DFT results

rev-vdW-DF2 predicts that Si₂H₆(ads) → 2 SiH₃(ads) on NiSi₂(111) with Si termination (remark: a lower path, on which other bonds change too, may exist) has a Si-Si distance in the transition state (breaking bond) of 2.61 Å, a magnitude of the transition state's imaginary frequency (rigid slab) of 171 cm-1, a net Bader charge on the adsorbate in the transition state of 0.04 e and a zero-point correction to the forward barrier of -0.05 eV.
rev-vdW-DF2 predicts that the dissociation step SiH₃SiH₂SiH₂(a) → SiH₃SiH₂(a) + SiH₂(a) on the Si-terminated C49-TiSi₂(021) slab (bulk cell with a < c < b) has a Si-Si distance in the transition state (breaking bond) of 2.80 Å, a magnitude of the transition state's imaginary frequency (rigid slab) of 94 cm-1, a net Bader charge on the adsorbate in the transition state of -0.37 e and a zero-point correction to the forward barrier of -0.04 eV.
rev-vdW-DF2 gives bond scission in Si₃H₈* to give SiH₃SiH₂* and SiH₃* on NiSi(010) with a mixed Ni–Si termination (axis convention b < a < c) a Si-Si distance in the transition state (breaking bond) of 2.65 Å, a magnitude of the transition state's imaginary frequency (rigid slab) of 212 cm-1, a net Bader charge on the adsorbate in the transition state of -0.37 e and a zero-point correction to the forward barrier of -0.12 eV.
rev-vdW-DF2 predicts that the reaction Si3H8* → SiH3SiH2* + SiH3* on Si-terminated TiSi(210) (axes b < c < a) (remark: it probably has a faster way to split) has a Si-Si distance in the transition state (breaking bond) of 2.68 Å, a magnitude of the transition state's imaginary frequency (rigid slab) of 115 cm-1, a net Bader charge on the adsorbate in the transition state of -1.22 e and a zero-point correction to the forward barrier of -0.07 eV.
rev-vdW-DF2 predicts that Si₂H₆(ads) → 2 SiH₃(ads) on Mo₃Si(110) with Si termination (remark: an earlier saddle may be higher) has a Si-Si distance in the transition state (breaking bond) of 3.30 Å, a magnitude of the transition state's imaginary frequency (rigid slab) of 104 cm-1, a net Bader charge on the adsorbate in the transition state of -0.41 e and a zero-point correction to the forward barrier of 0.00 eV.
rev-vdW-DF2 gives the reaction SiCl2SiCl3* → SiCl3* + SiCl2* on Si-terminated tetragonal MoSi2(112) precovered with 3.2 CH per nm² (surface cell area 1.24 nm²) (remark: the barrier may be too high, as the path starts above the reactants' lowest state; the surface itself rearranges) a Si-Si distance in the transition state (breaking bond) of 2.87 Å, a magnitude of the transition state's imaginary frequency (rigid slab) of 62 cm-1, a net Bader charge on the adsorbate in the transition state of -0.48 e and a zero-point correction to the forward barrier of -0.03 eV.
rev-vdW-DF2 gives the reaction SiH3SiH* → SiH3* + SiH* on Si-terminated IrSi(011) (axes b < a < c) a Si-Si distance in the transition state (breaking bond) of 2.49 Å, a magnitude of the transition state's imaginary frequency (rigid slab) of 81 cm-1, a net Bader charge on the adsorbate in the transition state of 0.61 e and a zero-point correction to the forward barrier of -0.03 eV.
rev-vdW-DF2 gives the elementary reaction Si₃H₈* → SiH₃SiH₂* + SiH₃* on the Sc–Si termination of ScSi(010) (indices for a cell with c < a < b) (remark: it probably has a faster way to split) a Si-Si distance in the transition state (breaking bond) of 3.32 Å, a magnitude of the transition state's imaginary frequency (rigid slab) of 53 cm-1, a net Bader charge on the adsorbate in the transition state of -1.59 e and a zero-point correction to the forward barrier of 0.00 eV.
rev-vdW-DF2 predicts that SiHSiH_ad → 2 SiH_ad on Ru(101̄1) has a Si-Si distance in the transition state (breaking bond) of 3.05 Å, a magnitude of the transition state's imaginary frequency (rigid slab) of 129 cm-1, a net Bader charge on the adsorbate in the transition state of 0.84 e and a zero-point correction to the forward barrier of -0.02 eV.
rev-vdW-DF2 gives the reaction SiH3SiH2SiH2* → SiH3SiH2* + SiH2* on Si-terminated TaSi2(10-12) a Si-Si distance in the transition state (breaking bond) of 2.72 Å, a magnitude of the transition state's imaginary frequency (rigid slab) of 157 cm-1, a net Bader charge on the adsorbate in the transition state of -0.84 e and a zero-point correction to the forward barrier of -0.05 eV.
rev-vdW-DF2 predicts that the reaction Si2* → 2 Si* on Si-terminated MnP-type RhSi(011) (axes b < a < c) has a Si-Si distance in the transition state (breaking bond) of 2.73 Å, a magnitude of the transition state's imaginary frequency (rigid slab) of 91 cm-1, a net Bader charge on the adsorbate in the transition state of 0.78 e and a zero-point correction to the forward barrier of -0.01 eV.
rev-vdW-DF2 predicts that the SiH₃SiH₂SiH₂* → SiH₂SiH₂* + SiH₃* step on the Si-terminated ZrSi₂(021) slab (bulk axes ordered c < a < b) has a Si-Si distance in the transition state (breaking bond) of 2.71 Å, a magnitude of the transition state's imaginary frequency (rigid slab) of 231 cm-1, a net Bader charge on the adsorbate in the transition state of -0.34 e and a zero-point correction to the forward barrier of -0.06 eV.